Calculated properties

Al(CH3CH(CH2)CH3)(CH2CHCH2) on the Al/Ni-terminated NiAl(110) surface; optB88-vdW//rev-vdW-DF2 (remark: the same calculation in rev-vdW-DF2 missed its lab check); reaction energy of formation from solid aluminum, gaseous CH4 and gaseous H2: 4.08 eV
amorphous InGaZnO4, O atom (bonded to 1 In, 1 Ga and 2 Zn; 3.90 Å from the defect) at an O vacancy (charge 0; the missing O was bonded to 2 In, 1 Ga and 1 Zn; nearest metals In at 2.0 Å, In at 2.1 Å, Ga at 2.4 Å, Zn at 2.4 Å and In at 3.2 Å); LAK on r²SCAN geometries (remark: such values missed their lab check; a learned potential made the glass); ¹⁷O C_Q: -1.39 MHz